Simulation summary

TiCrCo₂ in P4/mmm, neutral V_{Co} defect, 32-atom cell
functional: r2SCAN
remark: doubtful
average outward displacement of the defect's nearest neighbors: -0.076 angstrom
maximum host-atom displacement Δr_max: 0.101 angstrom

Y2LuScS6 in C2/m
functional: optPBE-vdW
mean atomic volume: 21.7 Å³/atom

Sr₃GeO in Imma, As_{Ge} defect, 1 in 8
functional: PBEsol
remark: doubtful
net spin magnetic moment per cell: 0.470 μ_B
maximum spin magnetic moment on a single atom: 0.012 μ_B

TaMo₃Se₄Te₄ in Cm
functional: rVV10+U
electronic density of states near the Fermi level (within about 0.4 eV): 0.338 states/eV per atom

Zr₄GeSi in P4/mcc, (1 0 1) slab, 6.2 Å film
functional: r2SCAN
electronic density of states near the Fermi level (within about 0.2 eV): 0.876 states/eV per atom

CaMg₃Zn in P2₁/m, (0 1 0) slab, 8.5 Å film
functional: LDA
remark: doubtful
electronic density of states near the Fermi level (within about 0.2 eV): 0.507 states/eV per atom

KPbF2Br in C2/c, Ba substituting for K, 1 in 6
functional: PET-OMAD-S (machine-learned potential)
substitution energy E_sub: -1.69 eV

Li4Sr3Ge2N6 in C2/m, neutral N vacancy (4-fold site), 45-atom cell
functional: DSH
remark: doubtful: the result may have an error that comes from the set-up or the analysis
maximum spin magnetic moment on a single atom: 0.069 μ_B

RbScO₂ in I-42d, (1 1 0) slab, 4.2 Å film
functional: r2SCAN
γ_surf: 1.05 J/m^2

Na₅InO₄ in Pmmn, (0 0 1) slab, 10.9 Å film
functional: r2SCAN+rVV10
E_vac − E_CBM: 3.00 eV

Cs3RbPd2H4 in Amm2
functional: PBEsol
mean atomic volume: 24.9 Å³/atom

Hf2TiNbSi8 in Pm, Ta substituting for Hf (site 1 of 2), 1 in 4
functional: PBEsol
electronic density of states near the Fermi level (within about 0.4 eV): 0.386 states/eV per atom

HgSe in Pmmn, (100) surface, 6.5 Å film
functional: HISS+SOC
E_vac − E_CBM: 4.55 eV

Ca₁₀LiIn in P-1
functional: r2SCAN
remark: doubtful
electronic density of states near the Fermi level (within about 0.4 eV): 1.004 states/eV per atom

CaCu6O8 in Fm-3m, neutral Cu vacancy, 30-atom cell, from the pure elements
functional: r2SCAN+D4
formation energy E_f: 2.87 eV

Si3C4 in Imm2, B substituting for C (site 6 of 8), 12.5% B
functional: HSE06
electronic density of states near the Fermi level (within about 0.4 eV): 0.033 states/eV per atom

chalcopyrite CdSiSb₂, (1 1 0) slab, 9.0 Å film
functional: HISS
calculated minimum direct energy gap: 1.050 eV

La₅Pd₂Au in I4/mcm, neutral V_{Pd} defect, 32-atom cell, from the pure elements
functional: r2SCAN+SOC
remark: doubtful: it includes the strain energy of another functional's geometry
formation energy E_f: 2.21 eV

Mo2PtPd6 in C2/m, (001) surface, 11.6 Å film
functional: TM
electronic density of states near the Fermi level (within about 0.2 eV): 1.130 states/eV per atom

Al₃GaGe₄O₁₄ in P1
functional: SevenNet-l3i5 (machine-learned potential)
G_VRH: 56.40 GPa
VRH Young's modulus: 143.2 GPa
maximum zone-centre vibrational frequency of the computational cell: 928.8 cm^-1
mixing enthalpy with respect to C2/c Al₂Ge₂O₇ and C2/c Ga₂Ge₂O₇: 1.451 meV atom⁻¹
Poisson's ratio (Voigt–Reuss–Hill average): 0.270
speed of sound (longitudinal, polycrystalline): 6.557 km/s

Ag₄InBi in F-43m, Al_{In} defect, 1 in 4
functional: r2SCAN+D3(BJ)
remark: doubtful: it includes the strain energy of another functional's geometry
substitution energy E_sub: 0.74 eV

Ti5In4Al in P4/mmm, (101) surface, 5.8 Å film
functional: HSE06
calculated E_g: 0.00 eV

Ga₃Al₂As₅ in C2/m
functional: r2SCAN
ΔH_f: -0.12 eV atom⁻¹

Zn₂PBr in P-4m2, Se_{Br} defect, 1 in 8
functional: HSE06
calculated largest energy gap near the Fermi level: 2.281 eV
calculated energy gap between occupied and unoccupied states: 0.000 eV